Calculated properties

GeSc₂SeTe₃ in Imm2, No. 44 (uniaxial strain ε = +1.6% along [010]) was studied in PBE, where its cell volume per atom equals 28.6 Å^3/atom.